Computed values

Within r²SCAN, CaAl2SiN4 [Pmn21] (at T = 600 K) is found to have a cubic anharmonicity of the forces at classical thermal amplitudes as a percentage of the harmonic term of 18, a four-phonon percentage of the total scattering rate of heat-carrying phonons of 5 and a coherences' conductivity κ_C as a percentage of total lattice thermal conductivity of 4.
Within r²SCAN, ZnSb2O6 [P42/mnm] (at T = 600 K) is found to have a cubic anharmonicity of the forces at classical thermal amplitudes as a percentage of the harmonic term of 19, a four-phonon percentage of the total scattering rate of heat-carrying phonons of 10 and a coherences' conductivity κ_C as a percentage of total lattice thermal conductivity of 6.